Calculated properties

monoclinic Ba3SnI2 (C2/m) was studied in r2SCAN+rVV10, where its ρ_calc equals 4.74 g/cm3, its formation energy ΔEcp relative to the most competing phases equals -10 meV per atom and its cohesive energy Ec equals 3.63 eV atom⁻¹.